Relaxed structures from a DFT study of the reaction AlMe3 → AlMe2* + Me* (dissociative adsorption) on W(110), with half a layer of O in threefold hollows (2×1)

They can include metastable forms and reference structures, such as a clean host or a free molecule. Learned potentials proposed many of the starting structures, and made any amorphous part.

A slab (AlC3H9O8W64), relaxed in r2SCAN+rVV10 with the first 32 atoms held:
85
Lattice="10.9511 0 0 -3.6504 10.3248 0 0 0 25" pbc="T T F"
W 0.913 1.291 6
W 3.65 1.291 6
W 6.388 1.291 6
W 9.126 1.291 6
W 0 3.872 6
W 2.738 3.872 6
W 5.475 3.872 6
W 8.213 3.872 6
W -0.913 6.453 6
W 1.825 6.453 6
W 4.563 6.453 6
W 7.301 6.453 6
W -1.825 9.034 6
W 0.913 9.034 6
W 3.65 9.034 6
W 6.388 9.034 6
W 0 0 8.235
W 2.738 0 8.235
W 5.476 0 8.235
W 8.213 0 8.235
W -0.913 2.581 8.235
W 1.825 2.581 8.235
W 4.563 2.581 8.235
W 7.301 2.581 8.235
W -1.825 5.162 8.235
W 0.913 5.162 8.235
W 3.65 5.162 8.235
W 6.388 5.162 8.235
W -2.738 7.744 8.235
W 0 7.744 8.235
W 2.738 7.744 8.235
W 5.475 7.744 8.235
W 3.636 1.304 10.446
W 0.902 1.305 10.496
W 6.381 1.298 10.498
W 9.109 1.311 10.454
W -0.011 3.883 10.498
W 2.72 3.882 10.462
W 5.468 3.879 10.499
W 8.195 3.881 10.461
W -0.927 6.459 10.501
W 1.804 6.467 10.477
W 4.548 6.469 10.502
W 7.286 6.461 10.456
W -1.826 9.036 10.496
W 0.903 9.033 10.477
W 3.647 9.041 10.501
W 6.374 9.048 10.454
W 10.833 0.093 12.625
W 2.754 0.003 12.658
W 5.374 0.113 12.654
W 1.841 2.552 12.718
W 7.321 2.562 12.712
W 4.467 2.651 12.671
W 9.949 2.666 12.665
W 0.907 5.129 12.717
W 6.404 5.134 12.712
W 3.544 5.24 12.662
W 9.031 5.27 12.661
W 5.492 7.716 12.704
W 8.112 7.841 12.651
W 4.575 10.29 12.697
W 0.027 7.762 12.786
W 2.619 7.772 12.751
O 6.829 0.911 13.854
O 0.442 3.479 13.866
O 5.892 3.484 13.856
O -0.49 6.029 13.887
O 4.984 6.065 13.853
O 4.146 8.669 13.87
O 1.383 0.815 13.997
O -1.434 8.696 13.998
C 1.54 8.112 14.695
H 0.541 7.861 15.072
H 1.791 9.089 15.118
H 2.191 7.358 15.165
Al -2.008 9.882 15.379
H 6.365 9.78 15.719
H 3.966 0.575 15.906
H 7.084 8.205 15.991
C 7.246 9.279 16.134
C 3.15 0.119 16.476
H -0.071 9.623 17.058
H 2.813 0.871 17.198
H 7.233 9.462 17.214

A slab (AlC3H9O8W64), relaxed in r2SCAN+rVV10 with the first 32 atoms held:
85
Lattice="10.9511 0 0 -3.6504 10.3248 0 0 0 25" pbc="T T F"
W 0.913 1.291 6
W 3.65 1.291 6
W 6.388 1.291 6
W 9.126 1.291 6
W 0 3.872 6
W 2.738 3.872 6
W 5.475 3.872 6
W 8.213 3.872 6
W -0.913 6.453 6
W 1.825 6.453 6
W 4.563 6.453 6
W 7.301 6.453 6
W -1.825 9.034 6
W 0.913 9.034 6
W 3.65 9.034 6
W 6.388 9.034 6
W 0 0 8.235
W 2.738 0 8.235
W 5.476 0 8.235
W 8.213 0 8.235
W -0.913 2.581 8.235
W 1.825 2.581 8.235
W 4.563 2.581 8.235
W 7.301 2.581 8.235
W -1.825 5.162 8.235
W 0.913 5.162 8.235
W 3.65 5.162 8.235
W 6.388 5.162 8.235
W -2.738 7.744 8.235
W 0 7.744 8.235
W 2.738 7.744 8.235
W 5.475 7.744 8.235
W 0.908 1.292 10.506
W 3.643 1.291 10.483
W 6.383 1.298 10.506
W 9.111 1.305 10.456
W -0.009 3.882 10.496
W 2.721 3.88 10.459
W 5.464 3.879 10.498
W 8.2 3.892 10.453
W -0.923 6.464 10.497
W 1.804 6.462 10.455
W 4.552 6.459 10.494
W 7.279 6.464 10.454
W -1.841 9.04 10.499
W 3.627 9.046 10.485
W 6.375 9.046 10.456
W 0.897 9.052 10.482
W 2.634 7.826 12.647
W 10.841 0.101 12.692
W 1.827 2.566 12.71
W 7.299 2.576 12.673
W 4.469 2.677 12.661
W 9.932 2.669 12.67
W 0.929 5.136 12.712
W 6.403 5.148 12.708
W 3.549 5.244 12.665
W 9.027 5.254 12.658
W 0.003 7.713 12.717
W 5.482 7.72 12.707
W 8.113 7.846 12.654
W 4.562 10.292 12.666
W 5.365 0.058 12.783
W -0.884 10.324 12.759
O 4.071 8.624 13.849
O 1.321 0.918 13.879
O 0.433 3.499 13.864
O 5.919 3.508 13.855
O -0.494 6.063 13.851
O 4.984 6.069 13.851
O -1.414 8.606 13.878
O 7.019 0.953 14.054
C 4.277 0.411 14.712
H 3.245 0.186 15.021
H 4.494 1.402 15.127
Al 8.472 1.187 15.224
H 1.229 9.992 15.255
H 7.788 3.674 15.64
H 9.538 3.487 15.806
C 8.576 2.999 15.977
H 6.07 9.384 15.993
H 4.379 9.308 16.445
C 5.235 9.982 16.366
H 8.469 2.871 17.062
H 9.149 0.007 17.368

A slab (AlC3H9O8W64), relaxed in r2SCAN+rVV10 with the first 32 atoms held:
85
Lattice="10.9511 0 0 -3.6504 10.3248 0 0 0 25" pbc="T T F"
W 0.913 1.291 6
W 3.65 1.291 6
W 6.388 1.291 6
W 9.126 1.291 6
W 0 3.872 6
W 2.738 3.872 6
W 5.475 3.872 6
W 8.213 3.872 6
W -0.913 6.453 6
W 1.825 6.453 6
W 4.563 6.453 6
W 7.301 6.453 6
W -1.825 9.034 6
W 0.913 9.034 6
W 3.65 9.034 6
W 6.388 9.034 6
W 0 0 8.235
W 2.738 0 8.235
W 5.476 0 8.235
W 8.213 0 8.235
W -0.913 2.581 8.235
W 1.825 2.581 8.235
W 4.563 2.581 8.235
W 7.301 2.581 8.235
W -1.825 5.162 8.235
W 0.913 5.162 8.235
W 3.65 5.162 8.235
W 6.388 5.162 8.235
W -2.738 7.744 8.235
W 0 7.744 8.235
W 2.738 7.744 8.235
W 5.475 7.744 8.235
W 0.903 1.304 10.502
W 3.632 1.302 10.459
W 6.379 1.3 10.499
W 9.109 1.304 10.466
W -0.009 3.879 10.512
W 2.719 3.884 10.462
W 5.466 3.882 10.499
W 8.196 3.882 10.462
W -0.923 6.463 10.496
W 1.809 6.466 10.457
W 4.554 6.463 10.5
W 7.283 6.464 10.461
W -1.836 9.044 10.497
W 0.895 9.046 10.458
W 3.642 9.045 10.499
W 6.369 9.045 10.46
W 5.376 0.081 12.662
W 10.85 0.071 12.658
W 1.845 2.562 12.719
W 7.312 2.553 12.715
W 4.459 2.667 12.662
W 9.916 2.654 12.68
W 6.405 5.138 12.716
W 0.933 5.153 12.709
W 3.554 5.248 12.667
W 9.03 5.24 12.661
W 0.017 7.722 12.711
W 5.493 7.719 12.717
W 2.639 7.824 12.662
W 8.115 7.827 12.662
W -0.896 10.303 12.709
W 4.575 10.296 12.718
O 1.332 0.898 13.835
O -0.488 6.083 13.839
O -1.401 8.656 13.847
O 6.805 0.908 13.852
O 0.454 3.503 13.927
O 5.896 3.488 13.851
O 4.986 6.072 13.855
O 4.069 8.651 13.852
H 9.029 2.025 15.402
H 10.289 0.801 15.639
H 2.657 1.863 15.868
Al 0.382 3.236 15.887
H 2.951 3.609 15.862
C 9.955 1.797 15.951
C 2.287 2.821 16.244
H -1.24 5.228 16.356
H 0.425 5.787 16.435
C -0.229 4.938 16.656
H 9.626 1.7 16.994
H 2.446 2.81 17.329
H -0.246 4.835 17.748

A slab (AlC3H9O8W64), relaxed in r2SCAN+rVV10 with the first 32 atoms held:
85
Lattice="10.9511 0 0 -3.6504 10.3248 0 0 0 25" pbc="T T F"
W 0.913 1.291 6
W 3.65 1.291 6
W 6.388 1.291 6
W 9.126 1.291 6
W 0 3.872 6
W 2.738 3.872 6
W 5.476 3.872 6
W 8.213 3.872 6
W -0.913 6.453 6
W 1.825 6.453 6
W 4.563 6.453 6
W 7.301 6.453 6
W -1.825 9.034 6
W 0.913 9.034 6
W 3.65 9.034 6
W 6.388 9.034 6
W 0 0 8.235
W 2.738 0 8.235
W 5.476 0 8.235
W 8.213 0 8.235
W -0.913 2.581 8.235
W 1.825 2.581 8.235
W 4.563 2.581 8.235
W 7.301 2.581 8.235
W -1.825 5.162 8.235
W 0.913 5.162 8.235
W 3.65 5.162 8.235
W 6.388 5.162 8.235
W -2.738 7.744 8.235
W 0 7.744 8.235
W 2.738 7.744 8.235
W 5.476 7.744 8.235
W 0.902 1.302 10.5
W 3.632 1.303 10.458
W 6.379 1.3 10.499
W 9.108 1.302 10.461
W -0.008 3.882 10.506
W 2.719 3.883 10.462
W 5.466 3.882 10.499
W 8.194 3.884 10.46
W -0.924 6.462 10.499
W 1.807 6.465 10.46
W 4.554 6.462 10.501
W 7.284 6.464 10.463
W -1.835 9.044 10.496
W 0.897 9.048 10.456
W 3.642 9.044 10.499
W 6.37 9.046 10.461
W 5.378 0.084 12.661
W 10.854 0.08 12.664
W 1.841 2.558 12.717
W 7.313 2.555 12.714
W 4.458 2.665 12.663
W 9.922 2.658 12.651
W 0.931 5.149 12.712
W 6.401 5.135 12.717
W 3.552 5.248 12.668
W 9.023 5.236 12.673
W 0.019 7.725 12.707
W 5.493 7.719 12.718
W 2.642 7.826 12.66
W 8.114 7.83 12.66
W -0.896 10.303 12.71
W 4.578 10.299 12.719
O 1.337 0.903 13.841
O -0.482 6.1 13.834
O -1.398 8.656 13.845
O 6.808 0.91 13.853
O 0.435 3.471 13.928
O 5.893 3.489 13.85
O 4.986 6.074 13.854
O 4.07 8.654 13.852
H 8.79 4.852 15.388
H 8.624 3.106 15.642
H 2.456 5.043 15.763
H 1.138 6.223 15.843
Al 0.215 3.727 15.876
C 9.193 3.994 15.95
C 1.461 5.238 16.19
H 0.19 1.17 16.355
H 1.841 1.771 16.462
C 0.797 2.024 16.67
H 8.894 4.176 16.991
H 1.632 5.329 17.27
H 0.702 2.093 17.76

A slab (AlC3H9O8W64), relaxed in r2SCAN+rVV10 with the first 32 atoms held:
85
Lattice="10.9511 0 0 -3.6504 10.3248 0 0 0 25" pbc="T T F"
W 0.913 1.291 6
W 3.65 1.291 6
W 6.388 1.291 6
W 9.126 1.291 6
W 0 3.872 6
W 2.738 3.872 6
W 5.475 3.872 6
W 8.213 3.872 6
W -0.913 6.453 6
W 1.825 6.453 6
W 4.563 6.453 6
W 7.301 6.453 6
W -1.825 9.034 6
W 0.913 9.034 6
W 3.65 9.034 6
W 6.388 9.034 6
W 0 0 8.235
W 2.738 0 8.235
W 5.476 0 8.235
W 8.213 0 8.235
W -0.913 2.581 8.235
W 1.825 2.581 8.235
W 4.563 2.581 8.235
W 7.301 2.581 8.235
W -1.825 5.162 8.235
W 0.913 5.162 8.235
W 3.65 5.162 8.235
W 6.388 5.162 8.235
W -2.738 7.744 8.235
W 0 7.744 8.235
W 2.738 7.744 8.235
W 5.475 7.744 8.235
W 7.286 6.466 10.446
W 0.898 1.307 10.502
W 3.636 1.298 10.457
W 6.374 1.297 10.5
W 9.105 1.304 10.477
W -0.003 3.878 10.501
W 2.723 3.885 10.453
W 5.475 3.874 10.496
W 8.204 3.871 10.478
W -0.92 6.46 10.498
W 1.808 6.473 10.454
W 4.552 6.467 10.497
W -1.833 9.041 10.499
W 0.894 9.044 10.461
W 3.639 9.045 10.499
W 6.37 9.044 10.462
W 3.532 5.255 12.624
W 5.38 0.107 12.661
W 10.845 0.076 12.663
W 1.841 2.554 12.704
W 4.461 2.678 12.651
W 0.925 5.128 12.696
W 6.404 5.166 12.658
W 9.024 5.275 12.655
W 0.02 7.724 12.713
W 5.491 7.714 12.717
W 2.648 7.829 12.665
W 8.117 7.813 12.671
W -0.897 10.296 12.713
W 4.557 10.292 12.717
W 7.327 2.6 12.785
W 9.92 2.608 12.75
O 1.333 0.902 13.854
O 6.811 0.866 13.888
O 0.495 3.506 13.87
O -0.471 6.073 13.855
O -1.409 8.646 13.856
O 4.093 8.641 13.866
O 5.866 3.532 13.998
O 5.032 5.976 13.996
C 8.838 2.96 14.692
H 7.841 2.699 15.072
H 9.079 3.94 15.114
H 9.498 2.213 15.161
Al 5.289 4.717 15.379
H 2.721 4.67 15.762
H 3.388 3.058 15.928
H 7.614 5.733 15.911
C 3.59 4.115 16.13
C 6.793 5.284 16.479
H 7.215 4.467 17.072
H 3.602 4.235 17.219
H 6.453 6.043 17.192

A slab (AlC3H9O8W64), relaxed in r2SCAN+rVV10 with the first 32 atoms held:
85
Lattice="10.9511 0 0 -3.6504 10.3248 0 0 0 25" pbc="T T F"
W 0.913 1.291 6
W 3.65 1.291 6
W 6.388 1.291 6
W 9.126 1.291 6
W 0 3.872 6
W 2.738 3.872 6
W 5.475 3.872 6
W 8.213 3.872 6
W -0.913 6.453 6
W 1.825 6.453 6
W 4.563 6.453 6
W 7.301 6.453 6
W -1.825 9.034 6
W 0.913 9.034 6
W 3.65 9.034 6
W 6.388 9.034 6
W 0 0 8.235
W 2.738 0 8.235
W 5.476 0 8.235
W 8.213 0 8.235
W -0.913 2.581 8.235
W 1.825 2.581 8.235
W 4.563 2.581 8.235
W 7.301 2.581 8.235
W -1.825 5.162 8.235
W 0.913 5.162 8.235
W 3.65 5.162 8.235
W 6.388 5.162 8.235
W -2.738 7.744 8.235
W 0 7.744 8.235
W 2.738 7.744 8.235
W 5.475 7.744 8.235
W 7.286 6.466 10.446
W 0.898 1.307 10.501
W 3.636 1.298 10.457
W 6.374 1.297 10.501
W 9.105 1.305 10.478
W -0.003 3.879 10.501
W 2.723 3.885 10.454
W 5.475 3.874 10.495
W 8.204 3.871 10.477
W -0.921 6.46 10.497
W 1.808 6.473 10.454
W 4.551 6.467 10.496
W -1.833 9.041 10.498
W 0.894 9.044 10.461
W 3.639 9.046 10.498
W 6.37 9.044 10.462
W 3.531 5.254 12.625
W 5.38 0.107 12.661
W 10.845 0.076 12.662
W 1.842 2.554 12.705
W 4.462 2.679 12.652
W 0.923 5.128 12.696
W 6.404 5.166 12.657
W 9.024 5.275 12.654
W 0.019 7.725 12.712
W 5.49 7.715 12.718
W 2.648 7.83 12.665
W 8.116 7.815 12.67
W -0.898 10.297 12.712
W 4.557 10.292 12.717
W 7.328 2.6 12.786
W 9.92 2.611 12.75
O 1.331 0.903 13.853
O 6.809 0.867 13.888
O 0.497 3.508 13.871
O -0.473 6.074 13.854
O -1.409 8.648 13.856
O 4.092 8.642 13.866
O 5.866 3.535 14
O 5.033 5.979 13.996
C 8.839 2.952 14.695
H 7.844 2.686 15.076
H 9.078 3.932 15.117
H 9.502 2.206 15.16
Al 5.302 4.726 15.381
H 2.716 4.443 15.62
H 7.63 5.745 15.892
H 3.569 3.036 16.222
C 3.615 4.129 16.159
C 6.816 5.294 16.467
H 7.246 4.478 17.056
H 3.522 4.51 17.181
H 6.48 6.052 17.183

A slab (AlC3H9O8W64), relaxed in r2SCAN+rVV10 with the first 32 atoms held:
85
Lattice="10.9511 0 0 -3.6504 10.3248 0 0 0 25" pbc="T T F"
W 0.913 1.291 6
W 3.65 1.291 6
W 6.388 1.291 6
W 9.126 1.291 6
W 0 3.872 6
W 2.738 3.872 6
W 5.475 3.872 6
W 8.213 3.872 6
W -0.913 6.453 6
W 1.825 6.453 6
W 4.563 6.453 6
W 7.301 6.453 6
W -1.825 9.034 6
W 0.913 9.034 6
W 3.65 9.034 6
W 6.388 9.034 6
W 0 0 8.235
W 2.738 0 8.235
W 5.476 0 8.235
W 8.213 0 8.235
W -0.913 2.581 8.235
W 1.825 2.581 8.235
W 4.563 2.581 8.235
W 7.301 2.581 8.235
W -1.825 5.162 8.235
W 0.913 5.162 8.235
W 3.65 5.162 8.235
W 6.388 5.162 8.235
W -2.738 7.744 8.235
W 0 7.744 8.235
W 2.738 7.744 8.235
W 5.475 7.744 8.235
W 9.11 1.309 10.441
W 6.373 9.04 10.446
W 0.908 1.298 10.488
W 3.638 1.301 10.476
W 6.37 1.306 10.518
W -0.012 3.885 10.496
W 2.728 3.883 10.468
W 5.467 3.886 10.504
W 8.192 3.887 10.463
W -0.923 6.461 10.498
W 1.81 6.466 10.469
W 4.555 6.463 10.506
W 7.281 6.465 10.454
W -1.838 9.035 10.485
W 0.893 9.048 10.471
W 3.63 9.043 10.499
W 10.849 0.099 12.646
W 8.112 7.846 12.647
W 4.586 10.318 12.63
W 5.366 0.062 12.717
W 7.303 2.543 12.715
W 1.792 2.58 12.695
W 4.439 2.647 12.707
W 9.923 2.668 12.658
W 0.93 5.149 12.722
W 6.397 5.126 12.714
W 3.551 5.23 12.675
W 9.024 5.256 12.668
W 0.014 7.723 12.723
W 5.493 7.726 12.719
W 2.624 7.843 12.672
W -0.923 10.316 12.719
O 1.293 0.932 13.854
O 0.395 3.501 13.854
O 5.966 3.509 13.885
O -0.503 6.071 13.857
O 4.993 6.072 13.856
O -1.402 8.622 13.874
O 6.965 0.789 14.04
O 4.13 8.668 13.983
C 4.193 0.892 14.497
H 4.159 1.982 14.769
H 3.228 0.535 14.892
H 4.927 0.463 15.183
Al 3.835 9.875 15.405
H 9.446 1.162 15.897
H 6.368 9.827 15.883
H 1.566 8.706 16
C 9.178 0.139 16.181
C 2.4 9.177 16.528
H 2.854 8.398 17.153
H 1.982 9.913 17.221
H 9.135 0.111 17.275

A slab (AlC3H9O8W64), relaxed in r2SCAN+rVV10 with the first 32 atoms held:
85
Lattice="10.9511 0 0 -3.6504 10.3248 0 0 0 25" pbc="T T F"
W 0.913 1.291 6
W 3.65 1.291 6
W 6.388 1.291 6
W 9.126 1.291 6
W 0 3.872 6
W 2.738 3.872 6
W 5.476 3.872 6
W 8.213 3.872 6
W -0.913 6.453 6
W 1.825 6.453 6
W 4.563 6.453 6
W 7.301 6.453 6
W -1.825 9.034 6
W 0.913 9.034 6
W 3.65 9.034 6
W 6.388 9.034 6
W 0 0 8.235
W 2.738 0 8.235
W 5.476 0 8.235
W 8.213 0 8.235
W -0.913 2.581 8.235
W 1.825 2.581 8.235
W 4.563 2.581 8.235
W 7.301 2.581 8.235
W -1.825 5.162 8.235
W 0.913 5.162 8.235
W 3.65 5.162 8.235
W 6.388 5.162 8.235
W -2.738 7.744 8.235
W 0 7.744 8.235
W 2.738 7.744 8.235
W 5.476 7.744 8.235
W 2.726 3.885 10.443
W 0.905 1.294 10.497
W 3.632 1.3 10.451
W 6.378 1.298 10.496
W 9.11 1.303 10.46
W -0.016 3.888 10.502
W 5.464 3.874 10.487
W 8.194 3.887 10.466
W -0.925 6.464 10.512
W 1.806 6.466 10.457
W 4.558 6.46 10.494
W 7.291 6.461 10.482
W -1.837 9.046 10.516
W 3.639 9.044 10.495
W 6.374 9.042 10.464
W 0.892 9.051 10.461
W 1.845 2.577 12.649
W 9.918 2.675 12.641
W 5.364 0.093 12.663
W 10.839 0.066 12.661
W 7.306 2.553 12.71
W 4.469 2.687 12.654
W 0.922 5.136 12.703
W 6.392 5.158 12.729
W 9.033 5.203 12.733
W 3.552 5.255 12.655
W 0.007 7.72 12.711
W 5.461 7.732 12.708
W 2.628 7.826 12.658
W 8.09 7.834 12.7
W -0.9 10.319 12.731
W 4.582 10.301 12.717
O 6.807 0.9 13.85
O 5.901 3.455 13.876
O -0.392 6.088 13.881
O 4.949 6.088 13.862
O -1.364 8.679 13.871
O 4.051 8.659 13.852
O 1.336 0.931 13.976
O 0.489 3.373 14.01
C 7.899 5.856 14.574
H 6.909 5.548 14.944
H 8.008 6.901 14.924
H 8.612 5.267 15.169
Al 0.838 2.117 15.383
H 9.227 1.989 15.784
H 2.853 3.594 16.004
H 9.983 0.449 16.131
C 10.123 1.532 16.217
H 3.263 1.899 16.199
C 2.459 2.63 16.34
H 10.119 1.769 17.286
H 2.288 2.712 17.417
